ZrSi (zirconium monosilicide) in Cmcm (0.2 at.% excess Zr) was studied in PBEsol + transition-state theory with r2SCAN vibrations (remark: the same calculation in r2SCAN missed its lab check on diffusion in compounds; a lower path may exist), where its activation energy for net-transport (not tracer) diffusion of Zr along the b axis at 300 °C equals 4.49 eV, its log10 D_Zr (cm²/s) at 100 °C, ∥ b, net transport, not tracer equals -63.3, its log10 D_Zr (cm²/s) at 300 °C, ∥ b, net transport, not tracer equals -42.1 and its log10 D_Zr (cm²/s) at 400 °C, ∥ b, net transport, not tracer equals -36.2.